DFT results

[r²SCAN+SOC] monoclinic Ge₃C (Cm) (remark: doubtful: it includes the strain energy of another functional's geometry): formation energy = 0.47 eV per atom
[AM05] cubic Ba₂ZrTiO₆ (barium zirconium titanium oxide) (Fm3̄m), -1% uniaxial deformation along [110]: volume = 13.5 Å³ per atom